{"formula": "BiY2O2", "sg": "Cmce", "case": "temperature: 300, bands: hse06, doping: 20", "xc": "Boltzmann transport with scattering in proportion to the density of states (r2SCAN's bands fitted to HSE06's, with spin-orbit coupling)", "Seebeck coefficient α with DOS-proportional scattering at an n-type carrier density of 10²⁰ cm⁻³ and 300 K [uV/K]": 16, "thermoelectric power for 10²⁰ holes/cm³ at room temperature in the DOS scattering model [uV/K]": 23}
{"formula": "ordered Sn0.75Ge0.25", "sg": "Pmn2_1", "case": "temperature: 300, bands: hse06, doping: 20", "xc": "Boltzmann transport with scattering in proportion to the density of states (r2SCAN's bands fitted to HSE06's, with spin-orbit coupling)", "Seebeck coefficient α with DOS-proportional scattering at an n-type carrier density of 10²⁰ cm⁻³ and 300 K [uV/K]": -38, "thermoelectric power for 10²⁰ holes/cm³ at room temperature in the DOS scattering model [uV/K]": 18}
{"formula": "Hf7Ni3S14", "sg": "P-3", "case": "temperature: 300, bands: hse06, doping: 20", "xc": "Boltzmann transport with scattering in proportion to the density of states (r2SCAN's bands fitted to HSE06's, with spin-orbit coupling)", "Seebeck coefficient α with DOS-proportional scattering at an n-type carrier density of 10²⁰ cm⁻³ and 300 K [uV/K]": -83, "thermoelectric power for 10²⁰ holes/cm³ at room temperature in the DOS scattering model [uV/K]": 134}
{"formula": "SbS", "sg": "P-3m1", "case": "temperature: 300, doping: 20", "xc": "scattering in proportion to the density of states in r2SCAN with spin-orbit coupling", "Seebeck coefficient α with DOS-proportional scattering at an n-type carrier density of 10²⁰ cm⁻³ and 300 K [uV/K]": -53, "thermoelectric power for 10²⁰ holes/cm³ at room temperature in the DOS scattering model [uV/K]": -67}
{"formula": "Cu3ScLa2Sb4", "sg": "I-42d", "case": "temperature: 300, bands: hse06, doping: 20", "xc": "Boltzmann transport with scattering in proportion to the density of states (r2SCAN's bands fitted to HSE06's, with spin-orbit coupling)", "Seebeck coefficient α with DOS-proportional scattering at an n-type carrier density of 10²⁰ cm⁻³ and 300 K [uV/K]": 3, "thermoelectric power for 10²⁰ holes/cm³ at room temperature in the DOS scattering model [uV/K]": 19}